## TiLa2CaO6 [P2_1/c, no. 14], under uniaxial strain of -0.75% in the [010] direction
PBEsol results
unit cell dimension a: 5.655 Å
b lattice parameter: 5.809 Å
lattice parameter c: 9.851 Å
crystallographic density Dx: 5.760 g/cc
mean NN distance: 2.077 Å
smallest first-neighbour distance of lanthanum: 2.359 Å

## AlSb, constrained to the GaSb lattice
LDA (VWN) results
mh* (harmonic average over directions): 0.152 m₀
experiment: unstrained AlSb (zincblende, F-43m): hole mass = 0.4 m_e (300 K)